Calculations on the gas-phase oxygen transfer MoCp(CO)(NO) + N2O → MoOCp(CO)(NO) + N2 with ωB97X-V yield a Hirshfeld charge on the Mo in the first reactant of 0.43 e.